Calculated properties

Formula  Space group  Method  Volume per atom [A^3/atom]
Cu2HgGeSeS3  Pmn21  r2SCAN  20.7